{"formula": "PtAl2", "sg": "Fm-3m", "case": "free-standing 0.83 nm thick (110) film, 4 atomic layers, 300 K, current along [001]", "xc": "r²SCAN", "remark": "not checked against measurements", "conductance per unit width in the ballistic limit [G₀/nm]": 6.49, "ballistic conductance normalised to cross-sectional area [×10¹⁵ S/m²]": 0.602, "conductance per unit cross section relative to bulk in the ballistic limit": 0.654, "conductivity ratio σ/σ_bulk assuming equal, constant relaxation times": 0.461}
{"formula": "Ge4Se3S", "sg": "P-1", "case": "interstitial Si, an ordered alloy", "xc": "DD-RSH-CAM", "remark": "a lower state may be missing; a further charge may be stable; this method missed its lab check", "lowest value of q among the stable charge states [e]": -2}
{"formula": "2H-WSe2", "sg": "P63/mmc", "case": "O on Se's site next to interstitial H, 2H polytype, at the measured lattice, charge +1, C3v symmetry, local vibrational mode: the highest of 4, mainly a stretch of O-H", "xc": "r²SCAN", "harmonic frequency shift on replacing the defect's hydrogen with deuterium [cm⁻¹]": -984.5, "harmonic H/D frequency ratio with the defect's H replaced by D": 1.373, "harmonic wavenumber shift Δν on substituting ¹⁸O for ¹⁶O at the defect's oxygen site [cm⁻¹]": -12.0}
{"formula": "the reaction CH2C(O)CHCC* → CHC(O)CHCC* + H* on Al/Ru-terminated RuAl(110)", "xc": "harmonic transition-state theory on optB88-vdW//rev-vdW-DF2", "remark": "the same calculation in rev-vdW-DF2 missed its lab check on barriers", "200 °C forward rate constant, log10(k/s⁻¹)": 5.1, "300 °C forward rate constant, log10(k/s⁻¹)": 6.5, "400 °C forward rate constant, log10(k/s⁻¹)": 7.5, "common logarithm of the rate constant of the back reaction in s⁻¹ per site, at 300 °C and unit coverages": 7.0}